| Compound | Symmetry | Theory | Formation enthalpy [eV/atom] |
|---|---|---|---|
| Al3Cu2Rh | P-3m1 | PBEsol | -0.5 |
| RhTiZn | C2/c | PBEsol | -0.6 |
| InTi2W | P4/mmm | HSE06 | -0.2 |
| LuO8ScTa2 | P2 | r2SCAN | -3.5 |